Simulation summary

We ran DFT-LDA on tetragonal cesium silver bromide CsAgBr<sub>2</sub> (space group P4/nmm) (remark: doubtful: it includes the strain energy of another functional's geometry) and found that its formation energy from the elements is -1.24 eV per atom.